Stillinger-Weber (force field) gives CdHg2S3 in C222 a bulk modulus of 66 GPa.